Computed values

LaAl3Ge2 (P63/mmc) was studied in DFT (r2SCAN), where its calculated bandgap equals 0.00 eV.